First-principles data

double perovskite Ba2HoSbO6, -4.5% biaxial strain in the (001) plane
functional: PET-OMat-S (machine-learned potential)
remark: not the ground state
energy relative to the unstrained structure: 65.77 meV per atom
mean in-plane normal stress in the tension-positive convention: -16.87 GPa

Cd2Ge2AsP3 (C2), -2% uniaxial strain along [100]
functional: DFT (r2SCAN)
energy relative to the unstrained structure: 2.237 meV per atom
σ_uniaxial (tensile > 0): -1.524 GPa

titanium arsenide (P-6m2), -1% biaxial strain in the (0001) plane
functional: MACE-MPA-0 (machine-learned potential)
energy relative to the unstrained structure: 1.107 meV per atom
mean in-plane normal stress in the tension-positive convention: -1.034 GPa

3R-molybdenum disulphide (R3m), +2% uniaxial strain along [0001]
functional: GFN1-xTB (tight binding)
remark: doubtful: it relaxed to a cell whose proportions differ from the given one's by over 8%
energy relative to the unstrained structure: 1.441 meV per atom
σ_uniaxial (tensile > 0): 1.222 GPa